Calculated properties

[MEAM (force field)] CuZr (Cmcm) (remark: doubtful: it relaxed to a cell whose proportions differ from the given one's by over 8%): total energy with respect to the CsCl structure type = -17.99 meV atom⁻¹
[EAM (force field)] L10 NiFe (P4/mmm): total energy with respect to the CsCl structure type = -57.76 meV atom⁻¹